Compound	System	Theory	Remark	D_0 [eV]
gas-phase dissociation InMe2(AsH3) → InMe2 + AsH3	-	r2SCAN-D4//ωB97X-D3(BJ)	not checked against measurements	0.20
gas-phase dissociation NbEtCl4 → NbEtCl3 + Cl	-	PBE0-D3(BJ)//ωB97X-D3(BJ)	not checked against measurements	3.17
the gas-phase dissociation GeH3(NEt2) → GeH3 + NEt2	-	PBE0-D3(BJ)//ωB97X-D3(BJ)	not checked against measurements	2.80
gas-phase dissociation IrMeCl3 → IrCl3 + CH3	-	r2SCAN-D4//ωB97X-D3(BJ)	not checked against measurements	2.19
gas-phase dissociation Fe(CO)3(NMe3) → Fe(CO)2(NMe3) + CO	-	r2SCAN-D4//ωB97X-D3(BJ)	not checked against measurements	1.86
the gas-phase dissociation IrCl(CO)3 → IrCl(CO)2 + CO	-	B2GP-PLYP-D3(BJ)//ωB97X-D3(BJ)	not checked against measurements	1.51
the gas-phase dissociation AlCl3(py) → AlCl3 + pyridine	py: pyridine	B2GP-PLYP-D3(BJ)//ωB97X-D3(BJ)	not checked against measurements	1.81
cleavage of the GeH2(OH)–H bond in gas-phase GeH3(OH)	-	CCSD(T)//ωB97X-D3(BJ)	not checked against measurements	3.56